compound & space group & system & method & remark & electronic density of states near the Fermi level (within about 0.2 eV) [states/eV per atom] \\
\hline
CoAuSi2 & Pmn21 & - & DFT (PBEsol) & - & 0.372 \\
(010) GaIn2 surface & No. 69 & 4.8 Å thick & PW91 & doubtful & 0.642 \\
(10-10) NiRuSi surface & No. 189 & 11.5 Å thick & r2SCAN meta-GGA & - & 0.931 \\
(110) ordered Ba0.1Sr0.1Ca0.8 surface & No. 83 & 18.6 Å thick & DFT-LDA & - & 1.168 \\